Formula, Case, Theory, Remark, ε∞ (mean)
tetragonal (P42/nmc) ZrO2 with Ba on 6.25% of the cation sites and Ta on 12.5% of the cation sites, "stress-free, one quasi-random Zr26Ta4Ba2O64 cell", DFT (LDA), "not checked against measurements; the tetragonal cell is distorted, and is tetragonal only on average", 5.58
monoclinic (P21/c) HfO2 with Al on 9.38% of the cation sites and P on 9.38% of the cation sites, "stress-free, one quasi-random Hf26Al3P3O64 cell", DFT-r2SCAN, not checked against measurements, 4.23
"HfO₂ in the polar orthorhombic Pca2_1 structure with Y replacing 12.5% and Ge replacing 6.25% of the cations, charge-balanced by vacancies on 3.12% of the O sites", "zero pressure, one Hf₂₆Y₄Ge₂O₆₂ SQS", DFT (LDA), not checked against measurements, 4.96
"Mg-doped m-Hf₀.₇₅Zr₀.₂₅O₂ (P21/c), 6.25 cat% Mg, with 3.12% compensating O vacancies", "zero pressure, one Hf₂₃Zr₇Mg₂O₆₂ SQS", DFT (LDA), not checked against measurements, 4.90
monoclinic (P21/c) ZrO2 with Sc on 6.25% of the cation sites and Cl on 3.12% of the anion sites, "stress-free, one quasi-random Zr30Sc2O62Cl2 cell", DFT-HSE06, not checked against measurements, 4.57
"HfO₂:(Ca,Mo) in the polar Pca2₁ phase, on 3.12% and 3.12% of cation sites respectively", "zero pressure, one Hf₃₀CaMoO₆₄ SQS", DFT-HSE06, not checked against measurements, 4.47
"polar Pca2₁ phase of HfO₂ with 12.5 cat.% La and compensating vacancies on 3.12% of O sites, the La filling adjacent cation planes perpendicular to b in turn", unstrained Hf₂₈La₄O₆₂ supercell, DFT-PBEsol, not checked against measurements, 5.06